HSE06 run on theta-Al2O3 (C2/m), Si on Al's site next to Si on Al's site, in its lowest form at each charge (remark: not checked against measurements) finished: ΔE^f (q = 0, hydrostatic, ΔV/V_0 = -1.5%) = -34 meV, ΔE^f (q = 0, hydrostatic, ΔV/V_0 = +1.5%) = 34 meV, ΔE_form (-2% biaxial strain, (001) plane, q = 0) = -168 meV, ΔE_form (+2% biaxial strain, (001) plane, q = 0) = 161 meV, change in defect formation energy at -1% strain under uniaxial stress along [100], charge state 0 = 79 meV, change in defect formation energy at +1% strain under uniaxial stress along [100], charge state 0 = -77 meV
HSE06 run on zinc-blende AlAs (F-43m), Te on As's site next to a vacancy of Al, in its lowest form at each charge (remark: not checked against measurements) finished: E_f(strained) − E_f(unstrained) for q = -2 at E_F = E_VBM, hydrostatic ΔV/V_0 = -1.5% = -28 meV, E_f(strained) − E_f(unstrained) for q = -2 at E_F = E_VBM, hydrostatic ΔV/V_0 = +1.5% = 11 meV, ΔE_f at -2% biaxial strain in the (001) plane, lowest-energy defect orientation, q = -2, E_F = E_VBM = -207 meV, ΔE_f at +2% biaxial strain in the (001) plane, lowest-energy defect orientation, q = -2, E_F = E_VBM = -261 meV, E_form(ε = -1%) − E_form(ε = 0), uniaxial σ ∥ [110], q = -2, E_F = E_V, lowest-energy orientation = -139 meV, E_form(ε = +1%) − E_form(ε = 0), uniaxial σ ∥ [110], q = -2, E_F = E_V, lowest-energy orientation = -66 meV
HSE06 run on beta-Si3N4 (P6_3/m, no. 176), C_Si–C_N center, in its lowest form at each charge (remark: the supercell may bias an open shell's anisotropy; not checked against measurements) finished: ΔE^f (q = 0, hydrostatic, ΔV/V_0 = -1.5%) = -185 meV, ΔE^f (q = 0, hydrostatic, ΔV/V_0 = +1.5%) = 177 meV, ΔE_form (-2% biaxial strain, (001) plane, q = 0) = -263 meV, ΔE_form (+2% biaxial strain, (001) plane, q = 0) = 196 meV, strain-induced shift in formation energy for the lowest-energy defect orientation, uniaxial stress along [100], -1% strain, q = 0 = -53 meV, strain-induced shift in formation energy for the lowest-energy defect orientation, uniaxial stress along [100], +1% strain, q = 0 = 12 meV
HSE06 run on GaN, V_N–Ca_Ga center, in its lowest form at each charge (remark: not checked against measurements) finished: ΔE^f (q = 0, hydrostatic, ΔV/V_0 = -1.5%) = 122 meV, ΔE^f (q = 0, hydrostatic, ΔV/V_0 = +1.5%) = -133 meV, ΔE_form (-2% biaxial strain, (001) plane, q = 0) = 290 meV, ΔE_form (+2% biaxial strain, (001) plane, q = 0) = -378 meV, strain-induced shift in formation energy for the lowest-energy defect orientation, uniaxial stress along [100], -1% strain, q = 0 = 18 meV, strain-induced shift in formation energy for the lowest-energy defect orientation, uniaxial stress along [100], +1% strain, q = 0 = -76 meV
HSE06 run on diamond cubic Si (Fd-3m), B on Si's site next to Se on Si's site, in its lowest form at each charge finished: ΔE^f (q = 0, hydrostatic, ΔV/V_0 = -1.5%) = -115 meV, ΔE^f (q = 0, hydrostatic, ΔV/V_0 = +1.5%) = 104 meV, strain-induced change in formation energy of the defect in charge state 0, most favourable orientation, (001) biaxial strain of -2% = -225 meV, strain-induced change in formation energy of the defect in charge state 0, most favourable orientation, (001) biaxial strain of +2% = 141 meV, strain-induced shift in formation energy for the lowest-energy defect orientation, uniaxial stress along [110], -1% strain, q = 0 = -59 meV, strain-induced shift in formation energy for the lowest-energy defect orientation, uniaxial stress along [110], +1% strain, q = 0 = 24 meV
HSE06 run on cubic CaF2, O_F–La_Ca center, in its lowest form at each charge (remark: the supercell may bias an open shell's anisotropy; not checked against measurements) finished: E_f(strained) − E_f(unstrained) for q = +1 at E_F = E_VBM, hydrostatic ΔV/V_0 = -1.5% = 96 meV, E_f(strained) − E_f(unstrained) for q = +1 at E_F = E_VBM, hydrostatic ΔV/V_0 = +1.5% = -92 meV, ΔE_f at -2% biaxial strain in the (001) plane, lowest-energy defect orientation, q = +1, E_F = E_VBM = 215 meV, ΔE_f at +2% biaxial strain in the (001) plane, lowest-energy defect orientation, q = +1, E_F = E_VBM = -147 meV, E_form(ε = -1%) − E_form(ε = 0), uniaxial σ ∥ [110], q = +1, E_F = E_V, lowest-energy orientation = 25 meV, E_form(ε = +1%) − E_form(ε = 0), uniaxial σ ∥ [110], q = +1, E_F = E_V, lowest-energy orientation = -21 meV
HSE06 run on AlN, Zr_Al–S_N center, in its lowest form at each charge (remark: not checked against measurements) finished: E_f(strained) − E_f(unstrained) for q = -1 at E_F = E_VBM, hydrostatic ΔV/V_0 = -1.5% = 458 meV, E_form(ε_biax = -2%) − E_form(ε_biax = 0), (001) plane, q = -1, E_F = E_V = 989 meV, E_form(ε = -1%) − E_form(ε = 0), uniaxial σ ∥ [100], q = -1, E_F = E_V, lowest-energy orientation = 163 meV, E_form(ε = +1%) − E_form(ε = 0), uniaxial σ ∥ [100], q = -1, E_F = E_V, lowest-energy orientation = -203 meV
HSE06 run on β-Ga2O3 (C2/m, no. 12), Ge_Ga–C_O center, in its lowest form at each charge (remark: the supercell may bias an open shell's anisotropy; not checked against measurements) finished: ΔE^f (q = 0, hydrostatic, ΔV/V_0 = -1.5%) = 60 meV, ΔE^f (q = 0, hydrostatic, ΔV/V_0 = +1.5%) = -60 meV, ΔE_form (-2% biaxial strain, (001) plane, q = 0) = 230 meV, ΔE_form (+2% biaxial strain, (001) plane, q = 0) = -232 meV, change in defect formation energy at -1% strain under uniaxial stress along [100], charge state 0 = 20 meV, change in defect formation energy at +1% strain under uniaxial stress along [100], charge state 0 = -19 meV
HSE06 run on α-quartz SiO2 (P3_221, no. 154), S_O–As_Si center, in its lowest form at each charge (remark: the supercell may bias an open shell's anisotropy; not checked against measurements) finished: ΔE^f (q = 0, hydrostatic, ΔV/V_0 = -1.5%) = 96 meV, ΔE^f (q = 0, hydrostatic, ΔV/V_0 = +1.5%) = -92 meV, ΔE_form (-2% biaxial strain, (001) plane, q = 0) = 202 meV, ΔE_form (+2% biaxial strain, (001) plane, q = 0) = -190 meV, strain-induced shift in formation energy for the lowest-energy defect orientation, uniaxial stress along [100], -1% strain, q = 0 = 43 meV, strain-induced shift in formation energy for the lowest-energy defect orientation, uniaxial stress along [100], +1% strain, q = 0 = -59 meV
HSE06 run on HfZrO4 (Pc, no. 7), Si_Hf–Ga_Hf center, an ordered alloy, in its lowest form at each charge (remark: not checked against measurements) finished: E_f(strained) − E_f(unstrained) for q = -1 at E_F = E_VBM, hydrostatic ΔV/V_0 = -1.5% = 55 meV, E_f(strained) − E_f(unstrained) for q = -1 at E_F = E_VBM, hydrostatic ΔV/V_0 = +1.5% = -74 meV, E_form(ε_biax = -2%) − E_form(ε_biax = 0), (001) plane, q = -1, E_F = E_V = 112 meV, E_form(ε_biax = +2%) − E_form(ε_biax = 0), (001) plane, q = -1, E_F = E_V = -378 meV, formation energy relative to the unstrained crystal at -1% strain under [100] uniaxial stress, charge -1, Fermi energy at the valence band edge = 77 meV, formation energy relative to the unstrained crystal at +1% strain under [100] uniaxial stress, charge -1, Fermi energy at the valence band edge = -104 meV
HSE06 run on alpha-quartz GeO2 (P3_121, no. 152), H_i–Y_Ge center, in its lowest form at each charge (remark: not checked against measurements) finished: ΔE^f (q = 0, hydrostatic, ΔV/V_0 = -1.5%) = 84 meV, ΔE^f (q = 0, hydrostatic, ΔV/V_0 = +1.5%) = -88 meV, ΔE_form (-2% biaxial strain, (001) plane, q = 0) = 159 meV, ΔE_form (+2% biaxial strain, (001) plane, q = 0) = -191 meV, strain-induced shift in formation energy for the lowest-energy defect orientation, uniaxial stress along [100], -1% strain, q = 0 = -26 meV, strain-induced shift in formation energy for the lowest-energy defect orientation, uniaxial stress along [100], +1% strain, q = 0 = -76 meV
HSE06 run on baddeleyite-type HfO2, Ti_Hf–Si_Hf center, in its lowest form at each charge (remark: the supercell may bias an open shell's anisotropy; not checked against measurements) finished: E_f(strained) − E_f(unstrained) for q = -1 at E_F = E_VBM, hydrostatic ΔV/V_0 = -1.5% = -4 meV, E_f(strained) − E_f(unstrained) for q = -1 at E_F = E_VBM, hydrostatic ΔV/V_0 = +1.5% = 11 meV, E_form(ε_biax = -2%) − E_form(ε_biax = 0), (001) plane, q = -1, E_F = E_V = -374 meV, E_form(ε_biax = +2%) − E_form(ε_biax = 0), (001) plane, q = -1, E_F = E_V = 174 meV, formation energy relative to the unstrained crystal at -1% strain under [100] uniaxial stress, charge -1, Fermi energy at the valence band edge = -10 meV, formation energy relative to the unstrained crystal at +1% strain under [100] uniaxial stress, charge -1, Fermi energy at the valence band edge = 11 meV
HSE06 run on GaAs, Cu_Ga–As_Ga center, in its lowest form at each charge finished: E_f(strained) − E_f(unstrained) for q = +1 at E_F = E_VBM, hydrostatic ΔV/V_0 = -1.5% = -8 meV, E_f(strained) − E_f(unstrained) for q = +1 at E_F = E_VBM, hydrostatic ΔV/V_0 = +1.5% = 6 meV, ΔE_f at -2% biaxial strain in the (001) plane, lowest-energy defect orientation, q = +1, E_F = E_VBM = -15 meV, E_form(ε = -1%) − E_form(ε = 0), uniaxial σ ∥ [110], q = +1, E_F = E_V, lowest-energy orientation = 3 meV, E_form(ε = +1%) − E_form(ε = 0), uniaxial σ ∥ [110], q = +1, E_F = E_V, lowest-energy orientation = 18 meV
HSE06 run on c-BN, Si_B–Mg_B center, in its lowest form at each charge (remark: not checked against measurements) finished: E_f(strained) − E_f(unstrained) for q = +1 at E_F = E_VBM, hydrostatic ΔV/V_0 = -1.5% = 629 meV, E_f(strained) − E_f(unstrained) for q = +1 at E_F = E_VBM, hydrostatic ΔV/V_0 = +1.5% = -614 meV, ΔE_f at -2% biaxial strain in the (001) plane, lowest-energy defect orientation, q = +1, E_F = E_VBM = 1325 meV, E_form(ε = -1%) − E_form(ε = 0), uniaxial σ ∥ [110], q = +1, E_F = E_V, lowest-energy orientation = 327 meV, E_form(ε = +1%) − E_form(ε = 0), uniaxial σ ∥ [110], q = +1, E_F = E_V, lowest-energy orientation = -300 meV
HSE06 run on Ge, N_Ge–In_Ge center, in its lowest form at each charge finished: ΔE^f (q = 0, hydrostatic, ΔV/V_0 = -1.5%) = -115 meV, ΔE^f (q = 0, hydrostatic, ΔV/V_0 = +1.5%) = 109 meV, strain-induced change in formation energy of the defect in charge state 0, most favourable orientation, (001) biaxial strain of -2% = -220 meV, strain-induced change in formation energy of the defect in charge state 0, most favourable orientation, (001) biaxial strain of +2% = 171 meV, strain-induced shift in formation energy for the lowest-energy defect orientation, uniaxial stress along [110], -1% strain, q = 0 = -55 meV, strain-induced shift in formation energy for the lowest-energy defect orientation, uniaxial stress along [110], +1% strain, q = 0 = 40 meV
HSE06 run on 4H-SiC (P6_3mc, no. 186), Ti_Si–F_C center, in its lowest form at each charge (remark: not checked against measurements) finished: ΔE^f (q = 0, hydrostatic, ΔV/V_0 = -1.5%) = 208 meV, ΔE^f (q = 0, hydrostatic, ΔV/V_0 = +1.5%) = -210 meV, ΔE_form (-2% biaxial strain, (001) plane, q = 0) = -41 meV, ΔE_form (+2% biaxial strain, (001) plane, q = 0) = -94 meV, strain-induced shift in formation energy for the lowest-energy defect orientation, uniaxial stress along [100], -1% strain, q = 0 = -5 meV, strain-induced shift in formation energy for the lowest-energy defect orientation, uniaxial stress along [100], +1% strain, q = 0 = -25 meV
HSE06 run on cubic Y2O3 (Ia-3), F on O's site next to Zr on Y's site, in its lowest form at each charge (remark: not checked against measurements) finished: ΔE^f (q = 0, hydrostatic, ΔV/V_0 = -1.5%) = 9 meV, ΔE^f (q = 0, hydrostatic, ΔV/V_0 = +1.5%) = -13 meV, strain-induced change in formation energy of the defect in charge state 0, most favourable orientation, (001) biaxial strain of -2% = -14 meV, strain-induced change in formation energy of the defect in charge state 0, most favourable orientation, (001) biaxial strain of +2% = -64 meV, strain-induced shift in formation energy for the lowest-energy defect orientation, uniaxial stress along [110], -1% strain, q = 0 = -41 meV, strain-induced shift in formation energy for the lowest-energy defect orientation, uniaxial stress along [110], +1% strain, q = 0 = -34 meV
HSE06 run on monoclinic ZrO2 (P2_1/c, no. 14), Ti_Zr–Ge_Zr center, in its lowest form at each charge (remark: the pair may not be bound; the supercell may bias an open shell's anisotropy; not checked against measurements) finished: E_f(strained) − E_f(unstrained) for q = -3 at E_F = E_VBM, hydrostatic ΔV/V_0 = -1.5% = 181 meV, E_f(strained) − E_f(unstrained) for q = -3 at E_F = E_VBM, hydrostatic ΔV/V_0 = +1.5% = -131 meV, E_form(ε_biax = -2%) − E_form(ε_biax = 0), (001) plane, q = -3, E_F = E_V = 429 meV, E_form(ε_biax = +2%) − E_form(ε_biax = 0), (001) plane, q = -3, E_F = E_V = -361 meV, formation energy relative to the unstrained crystal at -1% strain under [100] uniaxial stress, charge -3, Fermi energy at the valence band edge = 160 meV, formation energy relative to the unstrained crystal at +1% strain under [100] uniaxial stress, charge -3, Fermi energy at the valence band edge = -158 meV
HSE06 run on cubic BAs, Si_B–Si_B center, in its lowest form at each charge (remark: the pair may not be bound; not checked against measurements) finished: E_f(strained) − E_f(unstrained) for q = +1 at E_F = E_VBM, hydrostatic ΔV/V_0 = -1.5% = 371 meV, E_f(strained) − E_f(unstrained) for q = +1 at E_F = E_VBM, hydrostatic ΔV/V_0 = +1.5% = -359 meV, ΔE_f at -2% biaxial strain in the (001) plane, lowest-energy defect orientation, q = +1, E_F = E_VBM = 760 meV, ΔE_f at +2% biaxial strain in the (001) plane, lowest-energy defect orientation, q = +1, E_F = E_VBM = -648 meV, E_form(ε = -1%) − E_form(ε = 0), uniaxial σ ∥ [110], q = +1, E_F = E_V, lowest-energy orientation = 199 meV, E_form(ε = +1%) − E_form(ε = 0), uniaxial σ ∥ [110], q = +1, E_F = E_V, lowest-energy orientation = -160 meV
HSE06 run on cubic Sc2O3 (Ia-3, no. 206), Zr_Sc–Zr_Sc center, in its lowest form at each charge (remark: the supercell may bias an open shell's anisotropy; not checked against measurements) finished: E_f(strained) − E_f(unstrained) for q = -1 at E_F = E_VBM, hydrostatic ΔV/V_0 = -1.5% = 146 meV, E_f(strained) − E_f(unstrained) for q = -1 at E_F = E_VBM, hydrostatic ΔV/V_0 = +1.5% = -144 meV, ΔE_f at -2% biaxial strain in the (001) plane, lowest-energy defect orientation, q = -1, E_F = E_VBM = 147 meV, ΔE_f at +2% biaxial strain in the (001) plane, lowest-energy defect orientation, q = -1, E_F = E_VBM = -310 meV, E_form(ε = -1%) − E_form(ε = 0), uniaxial σ ∥ [110], q = -1, E_F = E_V, lowest-energy orientation = 3 meV, E_form(ε = +1%) − E_form(ε = 0), uniaxial σ ∥ [110], q = -1, E_F = E_V, lowest-energy orientation = -84 meV
HSE06 run on bixbyite In2O3 (Ia-3, no. 206), Mo_In–C_O center, in its lowest form at each charge (remark: not checked against measurements) finished: E_f(strained) − E_f(unstrained) for q = +1 at E_F = E_VBM, hydrostatic ΔV/V_0 = -1.5% = -31 meV, E_f(strained) − E_f(unstrained) for q = +1 at E_F = E_VBM, hydrostatic ΔV/V_0 = +1.5% = 28 meV, ΔE_f at -2% biaxial strain in the (001) plane, lowest-energy defect orientation, q = +1, E_F = E_VBM = -23 meV, ΔE_f at +2% biaxial strain in the (001) plane, lowest-energy defect orientation, q = +1, E_F = E_VBM = 40 meV, E_form(ε = -1%) − E_form(ε = 0), uniaxial σ ∥ [110], q = +1, E_F = E_V, lowest-energy orientation = -26 meV, E_form(ε = +1%) − E_form(ε = 0), uniaxial σ ∥ [110], q = +1, E_F = E_V, lowest-energy orientation = -19 meV